Crystal & Symmetry & System & Theory & Workfunction [eV] \\
\hline
In$_{2}$BiTe(001) surface & Cmcm & 12.4 Å slab & DFT-PBEsol & 4.08 \\